formula; space group; system; functional; remark; result
SrZn3; Pmmn, no. 59; (1 0 0) surface, 4.3 Å film; r²SCAN; -; computed VBM–CBM gap 0.0 eV
SrLaIr4Ge4; P4/mmm, no. 123; neutral vacancy on the Ge sublattice (VGe) (site 1 of 2), 30-atom cell, from the pure elements; PET-OMat-S (machine-learned potential); -; E_form 2.4 eV
CaMgPt2Al; -; (100)-oriented film, about 10 Å thick, with In for the outermost Al; GGA-PBEsol; -; work function 3.8 eV
BeZnSe2; Pmc21, no. 26; -; GGA-PBEsol; -; ΔEf -0.7 eV atom⁻¹
YZrCo2; P4/mmm, no. 123; -; EV93; -; "average DOS within approximately ±0.4 eV of the Fermi level 0.549 states/eV per atom; DOS spin polarization near EF 29.51 %; maximum local spin moment 1.133 μB"
GeHfO3; R3m, no. 160; (11-20) surface, 8.6 Å film; sX-LDA; -; E_vac − E_VBM 6.3 eV
BaMg4Pd; Pmma, no. 51; neutral vacancy on the Pd sublattice (VPd), 24-atom cell, from the pure elements; GGA-PBEsol; -; E_form 2.0 eV
PtNi2; Cmcm; (001) surface, 9.2 Å film; HSE; doubtful: it includes the strain energy of another functional's geometry; specific surface energy 1.7 J/m2
MnCo5; P4/mmm; (110) surface, 3.4 Å film; r²SCAN; -; work function 4.4 eV
W2RhCo; I4/mmm, no. 139; Cu-on-Co substitution (CuCo), 1 in 8; HSE; -; average DOS within approximately ±0.4 eV of the Fermi level 0.384 states/eV per atom
Fr2VBr6; Fm-3m; In substituting for V, 1 in 4; r²SCAN; -; "net spin magnetic moment per cell 2.01 μB; maximum local spin moment 0.842 μB"
SrAuCuGe2; I-4m2, no. 119; (1 0 0) surface, 8.7 Å film; r²SCAN; -; "average nearest-neighbor distance ⟨dNN⟩ 2.648 Å; z_max − z_min of the slab's atomic positions 7.306 Å; smallest interatomic separation 2.479 Å"